First-principles data

GaSBr in C2/m, monoclinic (on the lattice of AlSBr) was studied in r²SCAN+D3(BJ) (remark: without LO-TO splitting), where its highest zone-center phonon equals 365 cm⁻¹.